A (11-20) film of GaSb (about 8 Å thick, with N for the outermost Sb) was studied in LDA (remark: doubtful), where its work function equals 4.96 eV.
The (001) surface of diiron arsenide (Fe2As) [P4/nmm, No. 129] (d_slab = 5.8 Å) was studied in r2SCAN (remark: doubtful), where its work function equals 4.30 eV.
Within r2SCAN, the (100) surface of D0a Ni3Nb (d_slab = 8.4 Å) is found to have a work function of 4.76 eV.
Within PBE+D3, the (110) surface of CsCl-type AgLi [Pm-3m, No. 221] (d_slab = 4.4 Å) is found to have a work function of 3.43 eV.
The (010) surface of Pd2GeSi [Pmc21] (18.8 Å film) was studied in PBE, where its work function equals 4.34 eV.
Within PBE, the (111) surface of L12 Co3Ta [Pm-3m, No. 221] (d_slab = 8.3 Å) is found to have a work function of 4.88 eV.
The (11-20) surface of Sn2CuAu [P-3m1, No. 164] (d_slab = 6.5 Å) was studied in PBEsol, where its work function equals 4.43 eV.
Within PBEsol, the (110) surface of CuAl2 [Immm, No. 71] (d_slab = 11.3 Å) is found to have a work function of 4.08 eV.
The (110) surface of TiTaC2 [P4/mmm, No. 123] (d_slab = 8.8 Å) was studied in PBEsol, where its work function equals 3.89 eV.
The (010) surface of Ti2SiGe [C2/m, No. 12] (d_slab = 3.6 Å) was studied in PW91, where its work function equals 3.82 eV.
Within LDA, an atomically thin sheet of Ti3ZrTe4P2 (remark: doubtful: the result may have an error that comes from the set-up or the analysis) is found to have a work function of 5.24 eV.
An atomically thin sheet of ZrHfSe2Te2 [Pm, No. 6] (layer count 1) was studied in LDA, where its work function equals 5.09 eV.
Within PBE, an atomically thin sheet of SnHfS2Se2 (remark: doubtful) is found to have a work function of 5.89 eV.
Within PBE+rVV10L, the (11-20) surface of AgAu [R-3m, No. 166] (d_slab = 5.9 Å) is found to have a work function of 4.60 eV.
Within LDA, a (101) surface slab of cupric oxide (CuO) (approximately 8 Å thick, with S on the outermost O sites) is found to have a work function of 5.46 eV.
Experimentally, Sb (R-3m) has a work function of 4.56 eV (approximate, photoelectric threshold). Within PW91, the (0001) surface of gray antimony (Sb) (d_slab = 14.7 Å) is found to have a work function of 4.26 eV.
Within r2SCAN, the (110) surface of NbP [I41md] (5.9 Å film) is found to have a work function of 3.83 eV.
Within LDA, the (100) surface of Al4CuRh [I422, No. 97] (d_slab = 11.9 Å) is found to have a work function of 4.41 eV.
The (100) surface of Sn5Li2 [P4/mbm, No. 127] (d_slab = 5.1 Å) was studied in vdW-DF-cx, where its work function equals 3.72 eV.
Within PBEsol, the (110) surface of TiTaSi4 [F222] (8.3 Å film) is found to have a work function of 4.27 eV.
The (110) surface of B2 FeCo (d_slab = 10.0 Å) was studied in r2SCAN, where its work function equals 4.88 eV.
An atomically thin sheet of GeBi2Se2Te2 [R3m, No. 160] (2L) was studied in r2SCAN+rVV10 (remark: doubtful), where its work function equals 6.12 eV.
Within PBE, a (100) surface slab of iridium oxide (IrO2) (approximately 9 Å thick, with S on the outermost O sites) is found to have a work function of 5.36 eV.
The (100) surface of AlGa [Aem2, No. 39] (d_slab = 18.3 Å) was studied in LDA, where its work function equals 4.18 eV.